Calculated properties

Task: estimate the r2SCAN result for NbMnIr2 (P4/mmm).
Answer: plasma frequency 3.93 eV, root-mean-square Fermi velocity 3.50 ×10⁵ m/s, electrical resistivity times electron MFP 12.7 ×10⁻¹⁶ Ω m², ωp,min 3.50 eV, ħω_p (max) 4.68 eV and ρλ along the most favorable axis 9.57 ×10⁻¹⁶ Ω m²

Task: estimate the r2SCAN result for Ca2YS3 (Immm) (remark: metallic, and in good metals electrons carry most of the heat).
Answer: B/G 1.46, longitudinal elastic wave velocity (vl) 6.51 km/s, speed of sound (transverse waves) 3.89 km/s, mean acoustic wave velocity 4.31 km/s, Debye temperature TD 457 K and minimum lattice thermal conductivity κ_min 1.0 W/(m K)